{"formula": "3C-SiC", "sg": "F-43m", "case": "Ni substituting for Si, charge -1, 3 unpaired electrons, no free-carrier scattering, 1e20 defects/cm³", "xc": "PBEsol (partly with r²SCAN force constants) + T-matrix and Boltzmann transport", "remark": "the same calculation in r2SCAN missed its lab check on dopants that give free carriers; leaves out scattering by the defect's spin or reorientation; may not be converged in the phonon mesh; from a small supercell, whose images affect the defect strongly", "LTC at 300 K with the defect modelled solely by its mass difference ΔM [W m⁻¹ K⁻¹]": 293}